DFT results

Calculations on an atomically thin sheet of BiOI (+1% uniaxial strain along a shortest lattice vector) with RPBE yield a computed direct gap Eg,dir of 2.107 eV.
Calculations on trigonal Ga2AlNAs2 (P3m1, trigonal) with DFT (PBEsol) yield a Debye temperature derived from elastic moduli of 353.4 K.
With DFT (PBEsol), we obtain for orthorhombic NbCrCSi (Pmm2, orthorhombic) a D(E) averaged from about 0.2 eV below to about 0.2 eV above EF of 0.652 states/eV per atom and a mean carrier speed at the Fermi energy of 2.390 10⁵ m/s.
With PW91, we obtain for tetragonal NiCuAl2 (P4/mmm, tetragonal) a D(E) averaged from about 0.2 eV below to about 0.2 eV above EF of 0.234 states/eV per atom and a mean carrier speed at the Fermi energy of 8.873 10⁵ m/s.